Simulation summary

Q: What does DFT (PBEsol) give for an isolated sheet of rhombohedral SnSb₂Te₄ in No. 166 (1L)?
A: The electron affinity is 4.37 eV.